First-principles data

Task: estimate the DFT (PBEsol) result for polar orthorhombic (Pca21) Hf0.5Zr0.5O2 with Ho on 6.25% of the cation sites and compensating vacancies on 1.56% of the O sites (stress-free, one quasi-random Hf15Zr15Ho2O63 cell, single domain, axis 1 the long one and 3 along the polarization as counted from fluorite) (remark: not checked against measurements).
Answer: elastic tensor component C11 361 GPa, elastic tensor component C22 371 GPa, elastic tensor component C33 366 GPa, elastic tensor component C23 126 GPa, elastic tensor component C13 116 GPa and elastic tensor component C12 147 GPa

Q: What does r2SCAN+rVV10 give for the polar Pca2₁ phase of ZrO2 with 12.5 cat.% Y and compensating vacancies on 3.12% of O sites ((111) film with ε_xx = ε_yy = 0% in the film plane, one quasirandom Zr28Y4O62 supercell, monodomain, index 1 for the long axis, index 3 for the polarization direction relative to fluorite) (remark: not checked against measurements; a more distorted form of the stress-free polar phase is lower)?
A: The elastic tensor component C11 is 337 GPa, the elastic tensor component C22 is 364 GPa, the elastic tensor component C33 is 376 GPa, the elastic tensor component C23 is 132 GPa, the elastic tensor component C13 is 116 GPa and the elastic tensor component C12 is 142 GPa.

Q: What does r2SCAN+rVV10 give for V-substituted orthorhombic Pca2_1 HfO2 (V on 12.5% of cation sites) compensated by vacancies on 3.12% of cation sites (fully relaxed, one Hf27V4O64 special quasirandom structure (SQS), single-domain, x_1 along the long axis and x_3 along P, with P referenced to fluorite) (remark: not checked against measurements)?
A: The elastic tensor component C11 is 279 GPa, the elastic tensor component C22 is 351 GPa, the elastic tensor component C33 is 347 GPa, the elastic tensor component C23 is 124 GPa, the elastic tensor component C13 is 80 GPa and the elastic tensor component C12 is 118 GPa.

Task: estimate the DFT-LDA result for scandium-doped wurtzite GaN (25% of cation sites) ((0001) film, equibiaxial strain +3%, one SQS realization (Ga36Sc12N48), single polarization domain) (remark: not checked against measurements).
Answer: elastic tensor component C11 271 GPa, elastic tensor component C12 117 GPa, elastic tensor component C13 112 GPa, elastic tensor component C33 207 GPa and elastic tensor component C44 91 GPa

Q: What does DFT-LDA give for wz-AlN with O impurities on 12.5% of anion lattice sites, compensated by vacancies on 4.17% of cation lattice sites (σ = 0, Al46N42O6 supercell, monodomain) (remark: not checked against measurements)?
A: The elastic tensor component C11 is 356 GPa, the elastic tensor component C12 is 130 GPa, the elastic tensor component C13 is 106 GPa, the elastic tensor component C33 is 334 GPa and the elastic tensor component C44 is 106 GPa.

Q: What does hybrid DFT (HSE06) give for gadolinium-doped wurtzite Ga0.75Sc0.25N (4.17% of cation sites) (no applied stress, one SQS realization with cell contents Ga34Sc12Gd2N48, uniformly poled (one domain)) (remark: not checked against measurements)?
A: The elastic tensor component C11 is 290 GPa, the elastic tensor component C12 is 137 GPa, the elastic tensor component C13 is 118 GPa, the elastic tensor component C33 is 251 GPa and the elastic tensor component C44 is 80 GPa.

Task: estimate the DFT (r2SCAN) result for layer-ordered wurtzite GaN with Sc on 16.7% of cation sites, filling one basal plane after the next adjacent one (σ = 0, Ga40Sc8N48 supercell, monodomain) (remark: not checked against measurements).
Answer: elastic tensor component C11 321 GPa, elastic tensor component C12 126 GPa, elastic tensor component C13 106 GPa, elastic tensor component C33 335 GPa and elastic tensor component C44 74 GPa

Task: estimate the hybrid DFT (HSE06) result for Pca2_1 Hf0.5Zr0.5O2:(Y,Ce) with 12.5% Y and 6.25% Ce on the cation sublattice and 3.12% charge-compensating V_O on the O sublattice (fully relaxed, one Hf13Zr13Y4Ce2O62 special quasirandom structure (SQS), single-domain, x_1 along the long axis and x_3 along P, with P referenced to fluorite) (remark: not checked against measurements; the polar phase is strongly distorted; a more distorted form of the stress-free polar phase is lower).
Answer: elastic tensor component C11 329 GPa, elastic tensor component C22 405 GPa, elastic tensor component C33 401 GPa, elastic tensor component C23 135 GPa, elastic tensor component C13 105 GPa and elastic tensor component C12 122 GPa

Task: estimate the r2SCAN+rVV10 result for the polar Pca2₁ phase of HfO2 with 6.25 cat.% Sr and compensating vacancies on 3.12% of O sites ((001) film with ε_xx = ε_yy = +2% in the film plane, one quasirandom Hf30Sr2O62 supercell, monodomain, index 1 for the long axis, index 3 for the polarization direction relative to fluorite) (remark: not checked against measurements).
Answer: elastic tensor component C11 248 GPa, elastic tensor component C22 334 GPa, elastic tensor component C33 332 GPa, elastic tensor component C23 98 GPa, elastic tensor component C13 71 GPa and elastic tensor component C12 72 GPa

Q: What does DFT (PBEsol) give for wurtzite-structure Zn0.67Mg0.33O with 12.5% cation-site occupancy by yttrium and 6.25% charge-compensating metal-site vacancies (no applied stress, one SQS realization with cell contents Zn23Mg16Y6O48, uniformly poled (one domain)) (remark: not checked against measurements)?
A: The elastic tensor component C11 is 147 GPa, the elastic tensor component C12 is 92 GPa, the elastic tensor component C13 is 79 GPa, the elastic tensor component C33 is 137 GPa and the elastic tensor component C44 is 37 GPa.

Task: estimate the DFT-LDA result for wurtzite GaN with Mg on 4.17% of the cation sites and O on 4.17% of the anion sites (stress-free, one quasi-random Ga46Mg2N46O2 cell, single domain) (remark: not checked against measurements).
Answer: elastic tensor component C11 353 GPa, elastic tensor component C12 136 GPa, elastic tensor component C13 101 GPa, elastic tensor component C33 388 GPa and elastic tensor component C44 92 GPa

Q: What does hybrid DFT (HSE06) give for wurtzite-type AlN with beryllium substituted on 8.33% and titanium on 8.33% of the cation sites (no applied stress, one SQS realization with cell contents Al40Be4Ti4N48, uniformly poled (one domain)) (remark: not checked against measurements)?
A: The elastic tensor component C11 is 382 GPa, the elastic tensor component C12 is 142 GPa, the elastic tensor component C13 is 119 GPa, the elastic tensor component C33 is 328 GPa and the elastic tensor component C44 is 116 GPa.

Q: What does DFT (PBEsol) give for substoichiometric polar Pca2_1 Hf0.25Zr0.75O2 with uncompensated oxygen vacancies occupying 6.25% of the O sublattice (fully relaxed, one Zr24Hf8O60 special quasirandom structure (SQS), single-domain, x_1 along the long axis and x_3 along P, with P referenced to fluorite) (remark: not checked against measurements)?
A: The elastic tensor component C11 is 354 GPa, the elastic tensor component C22 is 346 GPa, the elastic tensor component C33 is 307 GPa, the elastic tensor component C23 is 115 GPa, the elastic tensor component C13 is 110 GPa and the elastic tensor component C12 is 149 GPa.

Task: estimate the DFT (PBEsol) result for the polar Pca2₁ phase of Hf0.5Zr0.5O2 with 6.25 cat.% Sr and compensating vacancies on 3.12% of O sites ((111) film with ε_xx = ε_yy = +2% in the film plane, one quasirandom Hf15Zr15Sr2O62 supercell, monodomain, index 1 for the long axis, index 3 for the polarization direction relative to fluorite) (remark: not checked against measurements; the polar phase is strongly distorted; the atoms moved further after the cell was relaxed, which leaves some stress).
Answer: elastic tensor component C11 255 GPa, elastic tensor component C22 336 GPa, elastic tensor component C33 345 GPa, elastic tensor component C23 105 GPa, elastic tensor component C13 78 GPa and elastic tensor component C12 93 GPa

Task: estimate the hybrid DFT (HSE06) result for gadolinium-doped wurtzite Al0.75Sc0.25N (4.17% of cation sites) (no applied stress, one SQS realization with cell contents Al34Sc12Gd2N48, uniformly poled (one domain)) (remark: not checked against measurements).
Answer: elastic tensor component C11 314 GPa, elastic tensor component C12 144 GPa, elastic tensor component C13 128 GPa, elastic tensor component C33 241 GPa and elastic tensor component C44 101 GPa

Q: What does DFT-LDA give for wurtzite Al0.75Sc0.25N with Y on 8.33% of the cation sites ((0001) film at +2% biaxial strain, one quasi-random Al32Sc12Y4N48 cell, single domain) (remark: not checked against measurements)?
A: The elastic tensor component C11 is 277 GPa, the elastic tensor component C12 is 143 GPa, the elastic tensor component C13 is 133 GPa, the elastic tensor component C33 is 168 GPa and the elastic tensor component C44 is 109 GPa.

Q: What does DFT (r2SCAN) give for wurtzite GaN with Y on 4.17% of the cation sites (stress-free, one quasi-random Ga46Y2N48 cell, single domain) (remark: not checked against measurements)?
A: The elastic tensor component C11 is 339 GPa, the elastic tensor component C12 is 131 GPa, the elastic tensor component C13 is 101 GPa, the elastic tensor component C33 is 364 GPa and the elastic tensor component C44 is 91 GPa.

Q: What does DFT (r2SCAN) give for wurtzite-type AlN with calcium substituted on 8.33% and silicon on 8.33% of the cation sites ((0001) film, equibiaxial strain 0%, one SQS realization (Al40Ca4Si4N48), single polarization domain) (remark: not checked against measurements)?
A: The elastic tensor component C11 is 354 GPa, the elastic tensor component C12 is 129 GPa, the elastic tensor component C13 is 109 GPa, the elastic tensor component C33 is 332 GPa and the elastic tensor component C44 is 105 GPa.

Q: What does DFT (r2SCAN) give for scandium-doped wurtzite GaN (50% of cation sites) (no applied stress, one SQS realization with cell contents Ga24Sc24N48, uniformly poled (one domain)) (remark: not checked against measurements)?
A: The elastic tensor component C11 is 264 GPa, the elastic tensor component C12 is 145 GPa, the elastic tensor component C13 is 127 GPa, the elastic tensor component C33 is 157 GPa and the elastic tensor component C44 is 82 GPa.

Task: estimate the DFT-LDA result for polar orthorhombic (Pca21) Hf0.5Zr0.5O2 with Ba on 3.12% of the cation sites and compensating vacancies on 1.56% of the O sites ((001) film at -2% biaxial strain, one quasi-random Zr16Hf15BaO63 cell, single domain, axis 1 the long one and 3 along the polarization as counted from fluorite) (remark: not checked against measurements).
Answer: elastic tensor component C11 445 GPa, elastic tensor component C22 368 GPa, elastic tensor component C33 391 GPa, elastic tensor component C23 139 GPa, elastic tensor component C13 146 GPa and elastic tensor component C12 197 GPa

Task: estimate the DFT (r2SCAN) result for wurtzite Zn0.67Mg0.33O with S on 4.17% of the anion sites (stress-free, one quasi-random Zn32Mg16O46S2 cell, single domain) (remark: not checked against measurements).
Answer: elastic tensor component C11 201 GPa, elastic tensor component C12 114 GPa, elastic tensor component C13 101 GPa, elastic tensor component C33 191 GPa and elastic tensor component C44 43 GPa

Task: estimate the DFT (r2SCAN) result for Ce-alloyed polar Pca2₁ HfO2 with Ce on 6.25% of cation sites ((111) film with ε_xx = ε_yy = +2% in the film plane, one quasirandom Hf30Ce2O64 supercell, monodomain, index 1 for the long axis, index 3 for the polarization direction relative to fluorite) (remark: not checked against measurements).
Answer: elastic tensor component C11 266 GPa, elastic tensor component C22 380 GPa, elastic tensor component C33 376 GPa, elastic tensor component C23 115 GPa, elastic tensor component C13 66 GPa and elastic tensor component C12 96 GPa

Task: estimate the DFT (r2SCAN) result for wurtzite-structure AlN alloyed with Sc at 16.7% cation-site occupancy, Sc atoms filling entire columns along c (σ = 0, Al40Sc8N48 supercell, monodomain).
Answer: elastic tensor component C11 353 GPa, elastic tensor component C12 147 GPa, elastic tensor component C13 119 GPa, elastic tensor component C33 300 GPa and elastic tensor component C44 112 GPa

Q: What does DFT (r2SCAN) give for wurtzite-structure Al0.67Sc0.33N with 12.5% cation-site occupancy by germanium and 4.17% charge-compensating metal-site vacancies (no applied stress, one SQS realization with cell contents Al24Sc16Ge6N48, uniformly poled (one domain)) (remark: not checked against measurements)?
A: The elastic tensor component C11 is 275 GPa, the elastic tensor component C12 is 131 GPa, the elastic tensor component C13 is 108 GPa, the elastic tensor component C33 is 210 GPa and the elastic tensor component C44 is 90 GPa.